Computed values

## Ga3AlP2Sb2 (Amm2)
TASK results
mean electron effective mass: 0.18 m_e

## ZnSrAsH (P3m1)
LDA results
mean electron effective mass: 0.20 m_e

## CdZn3Se3Te (Pmm2)
r²SCAN results
mean electron effective mass: 0.11 m_e

## Ga2Si2O7 (C2/m)
GGA-PBEsol results
mean electron effective mass: 0.37 m_e

## PtLiRbF6 (P312)
r²SCAN results
remark: doubtful: two programs disagree under PBEsol
mean electron effective mass: 7.58 m_e

## LiNbOsPb (F-43m)
HSE results
mean electron effective mass: 0.43 m_e

## Pb4SrSe2S3 (Immm)
GGA-PBEsol results
remark: doubtful
mean electron effective mass: 0.22 m_e

## AlKSe2 (I-42d)
r²SCAN results
mean electron effective mass: 0.28 m_e

## ordered Mg0.5Zn0.5GeAs2 (I-4)
GGA-PBEsol results
mean electron effective mass: 0.03 m_e

## BaCaCdSe3 (Cmcm)
r²SCAN results
mean electron effective mass: 0.26 m_e

## Al3As2Sb (Pmn2_1)
HLE17 results
mean electron effective mass: 0.12 m_e

## Bi2YNaO6 (R3)
AK13 results
remark: doubtful
mean electron effective mass: 0.72 m_e

## Sn5S2Se2Te (R3m)
r²SCAN results
remark: doubtful: the gap is so narrow that the bands may be inverted
mean electron effective mass: 0.15 m_e

## RuYRbH6 (F-43m)
N12 results
mean electron effective mass: 0.86 m_e

## Ba3CdN2O (P4/mmm)
OFR2 results
mean electron effective mass: 0.51 m_e

## CuLi5O4 (C2/m)
r²SCAN results
mean electron effective mass: 1.18 m_e